First-principles data

According to DFT-r2SCAN, RhCuH2 (P4/mmm) has a net magnetic moment of 0.00 μB per atom.
According to HSE06's gap, shifted by Allen-Heine-Cardona theory (PBEsol) and a learned potential's expansion (of a structure that only it relaxed), LiScSe2 (P3m1) has a calculated band gap at 300 K of 2.31 eV.